Computed values

Nb2S in P4/nmm | r2SCAN+D3(BJ) | a-axis length 3.329 Å | c-axis lattice parameter 9.141 Å | crystallographic density Dx 7.142 g cm⁻³ | mean nearest-neighbor separation 2.566 Å | average distance between S and its 5 nearest neighbours 2.549 Å
Lu3Pd6Ag2Au in C2/m, No. 12 | PET-OMat-S (machine-learned potential) | volume per atom 17.5 Å³ per atom